First-principles data

1. NiCp adsorbed on Al/Ni-terminated NiAl(110) precovered with 1.8 Ni(Cp) per nm², slab cell with a surface area of 1.64 nm²: rev-vdW-DF2 shortest bond from adsorbate Ni to surface Ni 2.40 Å, shortest bond from adsorbate Ni to surface Al 2.45 Å, longest Ni-C bond length within the adsorbate 2.13 Å, C-C bond length within the adsorbate 1.43 Å
2. Ni(tmeda)Cl2 adsorbed on Ni(111), tmeda: tetramethylethylenediamine: rev-vdW-DF2 (remark: some starts fell apart, so it may be short-lived) shortest bond from adsorbate Ni to surface Ni 2.73 Å, shortest bond from adsorbate Cl to surface Ni 2.22 Å, longest Ni-N bond length within the adsorbate 2.21 Å, C-N bond length within the adsorbate 1.48 Å, C-C bond length within the adsorbate 1.51 Å, longest Ni-Cl bond length within the adsorbate 2.39 Å